Computed values

We ran r2SCAN+rVV10 on a Cl atom (bonded to In of the surface) of reacted Cl2 (split into Cl (on In) and Cl (on As)) on bare In0.5Ga0.5As(110) surface (adsorbate coverage of 0.69 per nm²) (remark: the alloy is an ordered stand-in; other products may be lower) and found that its bond length Cl-In (to the surface) is 2.38 Å and its height above the adsorbate-free surface's top heavy atom is 1.5 Å.